DFT results

Crystal & Space group & System & Functional & Remark & Result & experiment \\
\hline
HfZr2NbN4 & P4/mmm & - & DFT (r2SCAN) & - & unit cell dimension a 3.202 Å; c lattice constant 9.074 Å & - \\
YbPdPb & P-62m & Au replacing Pd (Au_Pd) (next to 3 Pb and 6 Yb), x_Au = 11.1% & DFT (r2SCAN) & - & unit cell dimension a 7.868 Å; c lattice constant 3.842 Å; average of the 9 shortest interatomic distances from the doping site 3.057 Å; volumetric strain based on volume per atom 0.916 % & - \\
InGaAl2N4 & P-42c & - & DFT (r2SCAN) & - & unit cell dimension a 4.567 Å; c lattice constant 9.040 Å & - \\
Sr4Zn2AlSi5 & P-6m2 & Ag replacing Zn (Ag_Zn), sublattice concentration 1/6 & DFT (r2SCAN) & doubtful: the cells may differ in a second way, such as a distortion that only some of them made, so their differences needn't come from the stated change & unit cell dimension a 4.216 Å; c lattice constant 18.78 Å & - \\
IrNi3Si2 & Pmc21 & Cu substituting for Ni (next to 8 Ni and 5 Si), 1 in 12 & DFT (r2SCAN) & - & unit cell dimension a 3.648 Å; lattice constant b 6.907 Å; c lattice constant 5.543 Å; average of the 13 shortest interatomic distances from the doping site 2.650 Å; volumetric strain based on volume per atom 0.688 % & - \\
Hf2AlGe4 & P-4m2 & - & DFT (r2SCAN) & - & unit cell dimension a 3.745 Å; c lattice constant 9.297 Å & - \\
Sr2PtZn3Ga4 & C222 & - & DFT (r2SCAN) & - & unit cell dimension a 6.126 Å; lattice constant b 6.137 Å; c lattice constant 10.66 Å & - \\
cubic perovskite strontium ferrate(IV) & - & Mg replacing Sr (Mg_Sr), sublattice concentration 1/7 & DFT (r2SCAN) & - & unit cell dimension a 3.820 Å; volumetric strain based on volume per atom -0.620 % & - \\
Nb4MoNi & P4/mmm & - & DFT (r2SCAN) & - & unit cell dimension a 3.243 Å; c lattice constant 9.330 Å; ρ_calc 8.906 g/cm3; average nearest-neighbor distance 2.744 Å; average distance d_avg from Nb to the 14 nearest atoms 2.959 Å & - \\
PdCuZn2 & P4/mmm & - & DFT (r2SCAN) & - & unit cell dimension a 3.850 Å; c lattice constant 3.585 Å & - \\
Sr3CaFe4O12 & P4/mmm & Cu replacing Fe (Cu_Fe), sublattice concentration 1/8 & DFT (r2SCAN) & doubtful & unit cell dimension a 5.384 Å; c lattice constant 7.616 Å; average of the 6 shortest interatomic distances from the doping site 1.985 Å; volumetric strain based on volume per atom -0.027 % & - \\
IrCo6Ni5 & Cmmm & Cu replacing Co (Cu_Co) (next to 4 Co, 2 Ir and 6 Ni), sublattice concentration 1/18 & DFT (r2SCAN) & - & unit cell dimension a 3.559 Å; lattice constant b 10.38 Å; c lattice constant 7.194 Å; average of the 12 shortest interatomic distances from the doping site 2.533 Å; volumetric strain based on volume per atom 0.191 % & - \\
In3Al2AsSb4 & I-4m2 & P substituting for As, 1 in 5 & DFT (r2SCAN) & - & unit cell dimension a 4.444 Å; c lattice constant 31.52 Å; average of the 4 shortest interatomic distances from the doping site 2.494 Å; volumetric strain based on volume per atom -0.426 % & - \\
SrSb2Se4 & Fdd2 & - & DFT (r2SCAN) & - & unit cell dimension a 13.01 Å; lattice constant b 13.75 Å; c lattice constant 9.168 Å & - \\
Sb6S2Te7 & C2/m & - & DFT (r2SCAN) & - & unit cell dimension a 21.47 Å; lattice constant b 4.221 Å; c lattice constant 14.26 Å & - \\
Bi2O2Se & I4/mmm & Pd substituting for Bi, 1 in 10 & DFT (r2SCAN) & - & unit cell dimension a 3.881 Å; c lattice constant 12.86 Å; average of the 4 shortest interatomic distances from the doping site 2.527 Å; volumetric strain based on volume per atom 4.059 % & - \\
Na2NbF6 & P42/mnm & - & DFT (r2SCAN) & - & unit cell dimension a 5.004 Å; c lattice constant 10.23 Å & a = 5.042, c = 10.277 Å (trirutile, powder) \\
CaRuB & P4/nmm & - & DFT (r2SCAN) & - & unit cell dimension a 3.988 Å; c lattice constant 8.058 Å; ρ_calc 3.938 g/cm3; average nearest-neighbor distance 2.374 Å; minimum atomic pair distance r_min 2.094 Å & - \\
vanadium aluminum carbide MAX phase & P63/mmc & Cu replacing vanadium (Cu_V), sublattice concentration 1/16 & DFT (r2SCAN) & - & unit cell dimension a 2.886 Å; c lattice constant 13.13 Å; average of the 3 shortest interatomic distances from the doping site 2.121 Å; volumetric strain based on volume per atom 0.157 % & - \\
NbCoGe & F-43m & - & DFT (r2SCAN) & - & unit cell dimension a 5.670 Å & - \\
CdIn2O4 (cadmium indate) & I41/amd & Mo replacing Cd (Mo_Cd), sublattice concentration 1/4 & DFT (r2SCAN) & - & unit cell dimension a 6.529 Å; c lattice constant 9.252 Å; average of the 4 shortest interatomic distances from the doping site 1.969 Å; volumetric strain based on volume per atom 1.274 % & - \\
Cd2Zn4S5Se & R3m & Al substituting for Zn (site 1 of 4), 1 in 16 & DFT (r2SCAN) & - & unit cell dimension a 3.944 Å; c lattice constant 58.97 Å; average of the 4 shortest interatomic distances from the doping site 2.315 Å; volumetric strain based on volume per atom 0.785 % & - \\
Fe2P2O7 (ferrous pyrophosphate) & - & slab cut parallel to the (010) plane, ca. 12 Å thick & DFT-PBEsol & - & unit cell dimension a 4.718 Å; lattice constant b 6.497 Å; average nearest-neighbor distance 1.617 Å; height difference Δz between the highest and lowest atoms 10.71 Å & - \\
Ni3GeTe2 & P63/mmc & - & r²SCAN+D3(BJ) & - & unit cell dimension a 3.903 Å; c lattice constant 16.28 Å; ρ_calc 7.795 g/cm3; average nearest-neighbor distance 2.460 Å; mean spacing of neighbouring layers 8.138 Å & a = 3.911, c = 16.02 Å (hexagonal), density = 7.89 g/cm³ (hexagonal, X-ray density) \\